When MnFePt2Ni8 [C2/m] is calculated with DFT (PBEsol), the theoretical band gap is 0.0 eV. We ran DFT (PBEsol) on Mn3PdPt2Fe2 [C2/m] and found that its theoretical band gap is 0.0 eV. When Al2AgMn [P4/mmm] is calculated with WC, the theoretical band gap is 0.0 eV. We ran hybrid DFT (HSE06) on WMoZr10 [P-1] and found that its theoretical band gap is 0.0 eV. We ran SCAN+rVV10 on InAu2BSe4 [I-4] and found that its theoretical band gap is 0.0 eV. When orthorhombic FeYO3(001) surface [Pnma] (slab thickness = 7.7 Å) is calculated with hybrid DFT (HSE06) (remark: doubtful: the run may have ended in a false, metastable or unconverged electronic or spin state), the theoretical band gap is 2.1 eV. In experiments on bulk FeYO3 (Pnma), the band gap is 2.6 eV. When HfZrSi4C6 [Cm] is calculated with hybrid DFT (HSE06), the theoretical band gap is 1.2 eV. When MoVN2(11-20) surface [P-6m2] (slab thickness = 8.4 Å) is calculated with HSE12s, the theoretical band gap is 0.0 eV. We ran hybrid DFT (HSE06) on a (010)-oriented film of Cu2Ag2TeO6 (approximately 9 Å thick, indexed in the ordered unit cell, with Co on the outermost Cu sites) and found that its theoretical band gap is 2.2 eV. When AlIn4Ti5(101) surface [P4/mmm] (slab thickness = 11.6 Å) is calculated with HSEsol, the theoretical band gap is 0.0 eV. When the (100) surface of TaRu2Ge [I4/mmm] (10.3 Å film) is calculated with DFT (r2SCAN), the theoretical band gap is 0.0 eV. When ThIrSi3 [I4mm] is calculated with DFT (r2SCAN), the theoretical band gap is 0.0 eV. In the lab, ThIrSi3 (I4mm) shows a band gap of 0 eV (tI10, a metal, no gap). We ran DFT (PBEsol) on PtSiS(100) surface [Pca2_1] (slab thickness = 8.6 Å) (remark: doubtful) and found that its theoretical band gap is 0.2 eV. We ran hybrid DFT (HSE06) on Cd2OS [I-42d] and found that its theoretical band gap is 1.3 eV. We ran hybrid DFT (HSE06) on AlGaS2Se(010) surface [Cm] (slab thickness = 5.6 Å) (remark: doubtful: the cells may differ in a second way, such as a distortion that only some of them made, so their differences needn't come from the stated change) and found that its theoretical band gap is 3.3 eV. We ran hybrid DFT (HSE06) on the (110) surface of ScPt2In [Fm-3m] (6.9 Å film) and found that its theoretical band gap is 0.0 eV.